Computed values

MgZnSe<sub>2</sub> (P-4m2, No. 115), Pd dopant on a Zn site, ordered phase of the alloy; DD-RSH-CAM; distance from the Pd atom to its nearest neighbour, Se (charge +1): 2.46 Å; displacement of the Pd atom from the lattice site (charge +1): 0.01 Å; distance from the Pd atom to its nearest neighbour, Se (charge 0): 2.50 Å; displacement of the Pd atom from the lattice site (charge 0): 0.24 Å; distance from the Pd atom to its nearest neighbour, Se (charge -1): 2.50 Å; displacement of the Pd atom from the lattice site (charge -1): 0.46 Å